Simulation summary

Calculations on Ba4Lu6O13 (space group Iba2) with DD-r2SCANH with spin-orbit coupling yield a DD-r2SCANH minimum direct gap minus fundamental gap of 0.00 eV.